Calculated properties

Task: estimate the r²SCAN result for Tl3SeO3F3 (R3m, #160) (remark: doubtful: two programs disagree under PBEsol).
Answer: median energy of optical transitions 6.690 eV

Task: estimate the GGA-PBEsol result for Cd3HgS4 (R3m) (+3% biaxial strain in the (11-20) plane, other dimensions held).
Answer: median energy of optical transitions 3.862 eV and direction-averaged in-plane stress σ_ip (positive for tension) 3.627 GPa

Q: What does r²SCAN give for WTeO6 (R-3)?
A: The median energy of optical transitions is 5.649 eV.

Task: estimate the GGA-PBEsol result for SrSbAsO6 (P312, #149) (under +4.5% shear between [1-100] and [0001]).
Answer: median energy of optical transitions 9.429 eV, strain energy per atom 3.751 meV/atom and shear stress 1.964 GPa